Computed values

At the DFT-LDA level, SrZn2O3 in Immm, orthorhombic (-4.5% biaxial strain in the (001) plane, other dimensions held) shows a calculated energy gap of 1.39 eV. At the vdW-DF-C09 level, Pd3In2 in I4/mmm, tetragonal shows a calculated energy gap of 0.00 eV. At the WC level, CsMgCuSe2 in Cmme shows a cell volume per atom of 27.7 Å3/atom. At the r²SCAN level, VW2 in C2/m shows a mean density of states in a window of roughly ±0.2 eV centred on EF of 0.504 states/eV per atom. At the PET-OMat-S (machine-learned potential) level, Au4Cu2Ga in I4/mmm, tetragonal (remark: doubtful: it relaxed to a cell whose proportions differ from the given one's by over 8%) shows an E_form of -0.07 eV per atom. At the GGA-PBEsol level, TiVGe in I4/mmm, tetragonal (+1% uniaxial strain along [100]) shows a cell volume per atom of 14.7 Å3/atom. According to r2SCAN+SOC, Au4CuGaAs in P4/mmm, tetragonal has a cell volume per atom of 17.5 Å3/atom. According to DFT-LDA, HfZr2PtS8 in C2/m (remark: doubtful: it includes the strain energy of another functional's geometry) has an E_form of -1.38 eV per atom. According to GGA-PBEsol, Hg4Zn3Se2Te5 in R3m, rhombohedral (+2.4% biaxial strain in the (11-20) plane, other dimensions held) (remark: without LO-TO splitting) has a highest phonon wavenumber at q = 0 (without LO–TO splitting) of 197 cm-1. At the r²SCAN level, TiRu6Rh in Fm-3m shows a total EPC strength λ of 0.709 and a mean free path le of conduction electrons at 300 K of 4.470 nm. According to HSE, ScCdAlO4 in R3m, rhombohedral has a calculated direct gap Eg,dir of 3.748 eV. At the PET-OMat-S (machine-learned potential) level, KAgF6 in R-3m (at 1.5 GPa) shows a cell volume per atom of 15.1 Å3/atom.